Task: estimate the r2SCAN result for Al2AuAgLa in I-4m2.
Answer: La 5d projected DOS at the Fermi level (states/eV per La atom) 1.03, La 4f projected DOS at the Fermi level (states/eV per La atom) 0.081, Ag 4d projected DOS at the Fermi level (states/eV per Ag atom) 0.080, Au 5d projected DOS at the Fermi level (states/eV per Au atom) 0.12 and Al 3p projected DOS at the Fermi level (states/eV per Al atom) 0.51

Q: What does r2SCAN give for Pt2Ni2Nb in C2/c?
A: The Nb 4d projected DOS at the Fermi level (states/eV per Nb atom) is 0.78, the Ni 3d projected DOS at the Fermi level (states/eV per Ni atom) is 0.91 and the Pt 5d projected DOS at the Fermi level (states/eV per Pt atom) is 0.49.

Q: What does r2SCAN give for SnIn6Ag2 in C2/m?
A: The Ag 4d projected DOS at the Fermi level (states/eV per Ag atom) is 0.057, the In 5s projected DOS at the Fermi level (states/eV per In atom) is 0.14, the In 5p projected DOS at the Fermi level (states/eV per In atom) is 0.30, the Sn 5s projected DOS at the Fermi level (states/eV per Sn atom) is 0.078 and the Sn 5p projected DOS at the Fermi level (states/eV per Sn atom) is 0.27.

Task: estimate the r2SCAN result for PtPdIr in P3m1.
Answer: Ir 5d projected DOS at the Fermi level (states/eV per Ir atom) 1.87, Pd 4d projected DOS at the Fermi level (states/eV per Pd atom) 1.17 and Pt 5d projected DOS at the Fermi level (states/eV per Pt atom) 1.32

Q: What does r2SCAN give for HfTi2Ru3 in P4/mmm?
A: The Hf 5d projected DOS at the Fermi level (states/eV per Hf atom) is 0.17, the Ti 3d projected DOS at the Fermi level (states/eV per Ti atom) is 0.26 and the Ru 4d projected DOS at the Fermi level (states/eV per Ru atom) is 0.11.

Q: What does r2SCAN give for Pd2EuAs2 in I4/mmm?
A: The Eu 5d projected DOS at the Fermi level (states/eV per Eu atom) is 0.31, the Eu 4f projected DOS at the Fermi level (states/eV per Eu atom) is 0.78, the Pd 4d projected DOS at the Fermi level (states/eV per Pd atom) is 0.29, the As 4s projected DOS at the Fermi level (states/eV per As atom) is 0.040 and the As 4p projected DOS at the Fermi level (states/eV per As atom) is 0.31.

Q: What does r2SCAN give for AlZn3Sc6 in P21/m?
A: The Sc 3d projected DOS at the Fermi level (states/eV per Sc atom) is 1.03, the Zn 3d projected DOS at the Fermi level (states/eV per Zn atom) is 0.020 and the Al 3p projected DOS at the Fermi level (states/eV per Al atom) is 0.15.

Q: What does r2SCAN give for CoGe13Si17P in Pm?
A: The Co 3d projected DOS at the Fermi level (states/eV per Co atom) is 0.17, the Ge 4s projected DOS at the Fermi level (states/eV per Ge atom) is 0.003, the Ge 4p projected DOS at the Fermi level (states/eV per Ge atom) is 0.011, the Si 3p projected DOS at the Fermi level (states/eV per Si atom) is 0.016 and the P 3p projected DOS at the Fermi level (states/eV per P atom) is 0.039.

Task: estimate the r2SCAN result for Ga2Pt9Co in P4/mmm.
Answer: Co 3d projected DOS at the Fermi level (states/eV per Co atom) 0.42, Pt 5d projected DOS at the Fermi level (states/eV per Pt atom) 0.79, Ga 4s projected DOS at the Fermi level (states/eV per Ga atom) 0.10 and Ga 4p projected DOS at the Fermi level (states/eV per Ga atom) 0.094

Q: What does r2SCAN give for PdLa3N in Pnma?
A: The La 5d projected DOS at the Fermi level (states/eV per La atom) is 1.05, the La 4f projected DOS at the Fermi level (states/eV per La atom) is 0.078, the Pd 4d projected DOS at the Fermi level (states/eV per Pd atom) is 0.19 and the N 2p projected DOS at the Fermi level (states/eV per N atom) is 0.070.

Q: What does r2SCAN+rVV10 give for Y3Se2 in P-3m1?
A: The Y 4d projected DOS at the Fermi level (states/eV per Y atom) is 0.84 and the Se 4p projected DOS at the Fermi level (states/eV per Se atom) is 0.078.

Task: estimate the r2SCAN result for Bi2FeZr5 in Pbam.
Answer: Zr 4d projected DOS at the Fermi level (states/eV per Zr atom) 0.71, Fe 3d projected DOS at the Fermi level (states/eV per Fe atom) 0.46, Bi 6s projected DOS at the Fermi level (states/eV per Bi atom) 0.008 and Bi 6p projected DOS at the Fermi level (states/eV per Bi atom) 0.096

Task: estimate the r2SCAN result for Sc20Si12C in P2/m.
Answer: Sc 3d projected DOS at the Fermi level (states/eV per Sc atom) 0.75, Si 3p projected DOS at the Fermi level (states/eV per Si atom) 0.084 and C 2p projected DOS at the Fermi level (states/eV per C atom) 0.10

Task: estimate the r2SCAN result for SrLaIn4 in F-43m.
Answer: Sr 4d projected DOS at the Fermi level (states/eV per Sr atom) 0.54, La 5d projected DOS at the Fermi level (states/eV per La atom) 1.10, La 4f projected DOS at the Fermi level (states/eV per La atom) 0.10, In 5s projected DOS at the Fermi level (states/eV per In atom) 0.049 and In 5p projected DOS at the Fermi level (states/eV per In atom) 0.36

Q: What does r2SCAN give for iron monoarsenide in P63/mmc?
A: The Fe 3d projected DOS at the Fermi level (states/eV per Fe atom) is 0.78, the As 4s projected DOS at the Fermi level (states/eV per As atom) is 0.033 and the As 4p projected DOS at the Fermi level (states/eV per As atom) is 0.16.

Task: estimate the r2SCAN result for La5Ni2Si in I4/mcm.
Answer: La 5d projected DOS at the Fermi level (states/eV per La atom) 0.77, La 4f projected DOS at the Fermi level (states/eV per La atom) 0.076, Ni 3d projected DOS at the Fermi level (states/eV per Ni atom) 0.29 and Si 3p projected DOS at the Fermi level (states/eV per Si atom) 0.21

Task: estimate the r2SCAN result for Zn3Mg5Ba2 in Ibam.
Answer: Ba 5d projected DOS at the Fermi level (states/eV per Ba atom) 1.24 and Zn 3d projected DOS at the Fermi level (states/eV per Zn atom) 0.004

Q: What does r2SCAN give for AlPdCoHf in F-43m?
A: The Hf 5d projected DOS at the Fermi level (states/eV per Hf atom) is 0.50, the Co 3d projected DOS at the Fermi level (states/eV per Co atom) is 0.30, the Pd 4d projected DOS at the Fermi level (states/eV per Pd atom) is 0.19 and the Al 3p projected DOS at the Fermi level (states/eV per Al atom) is 0.22.

Task: estimate the r2SCAN result for FeIr in I41/amd.
Answer: Fe 3d projected DOS at the Fermi level (states/eV per Fe atom) 0.62 and Ir 5d projected DOS at the Fermi level (states/eV per Ir atom) 0.58

Task: estimate the r2SCAN result for shandite-type In2Rh3S2.
Answer: Rh 4d projected DOS at the Fermi level (states/eV per Rh atom) 0.56, In 5s projected DOS at the Fermi level (states/eV per In atom) 0.15, In 5p projected DOS at the Fermi level (states/eV per In atom) 0.33 and S 3p projected DOS at the Fermi level (states/eV per S atom) 0.21

Q: What does r2SCAN give for Y2CoRu3Si4 in P-4m2?
A: The Y 4d projected DOS at the Fermi level (states/eV per Y atom) is 0.53, the Co 3d projected DOS at the Fermi level (states/eV per Co atom) is 0.42, the Ru 4d projected DOS at the Fermi level (states/eV per Ru atom) is 0.58 and the Si 3p projected DOS at the Fermi level (states/eV per Si atom) is 0.17.

Q: What does r2SCAN give for Ga2Au8Mg in P-1?
A: The Au 5d projected DOS at the Fermi level (states/eV per Au atom) is 0.063, the Ga 4s projected DOS at the Fermi level (states/eV per Ga atom) is 0.095 and the Ga 4p projected DOS at the Fermi level (states/eV per Ga atom) is 0.31.

Task: estimate the r2SCAN result for Al4CuCoY2 in Amm2.
Answer: Y 4d projected DOS at the Fermi level (states/eV per Y atom) 0.57, Co 3d projected DOS at the Fermi level (states/eV per Co atom) 0.71, Cu 3d projected DOS at the Fermi level (states/eV per Cu atom) 0.061 and Al 3p projected DOS at the Fermi level (states/eV per Al atom) 0.26

Q: What does r2SCAN give for MoHfP in P-62m?
A: The Hf 5d projected DOS at the Fermi level (states/eV per Hf atom) is 0.22, the Mo 4d projected DOS at the Fermi level (states/eV per Mo atom) is 0.65 and the P 3p projected DOS at the Fermi level (states/eV per P atom) is 0.070.